SnB2VO6 [No. 148]; PBEsol+DMFT; largest lasting moment of a d shell in the paramagnet 0.996 μB; largest instantaneous moment of a d shell 1.527 μB
K2O, sheet; HSE; computed band gap 1.28 eV
In4Se3S2 [No. 12]; GGA-PBEsol; density of states within about 0.2 eV of the Fermi level 0.245 states/eV per atom
SrNiCuZn intermetallic [No. 160]; MACE-MPA-0 (machine-learned potential); volume 20.8 Å³ per atom